Computed values

r2SCAN run on Ta3AsTe3 in P6_3/m, No. 176, (10-10) face finished: surface energy per unit area = 0.69 J m-2
r2SCAN run on Pd28B12O in P3m1, No. 156, no spin finished: mass per unit volume = 10.31 g/cm^3, E_coh = 4.87 eV atom⁻¹, D(EF) = 0.347 per eV per atom
HSE06, as a correction to r²SCAN+rVV10 run on AgTaWO6 in R3, No. 146, (11-20) face (remark: a learned potential puts a cut that couldn't be used 0.31 J/m² lower) finished: HSE06 ionization potential = 8.61 eV, depth of the HSE06 conduction band minimum below the vacuum level = 5.53 eV
r2SCAN run on Li4Sc2O5 in Cmmm, No. 65 finished: magnetization M = 0.00 μ_B/atom